Formula, Symmetry, System, Method, Formation energy [eV]
Sc5InN6, "C2/m, no. 12", "neutral missing N atom (V_{N}) (next to 1 In and 5 Sc), pure-element reservoirs, 24-atom supercell", r²SCAN+rVV10+SOC, 3.62